Computed values

As substituting for Si at the Σ5 (310)[001] symmetric tilt grain boundary in diamond-cubic Si, substituting for Si 3.6 Å from the boundary plane, charge 0, one solute atom per 0.94 nm²
functional: r²SCAN
remark: not checked against measurements; a carrier is delocalized, so it depends on the cell's size
segregation energy from a substitutional site in bulk Si (negative if bound): -0.04 eV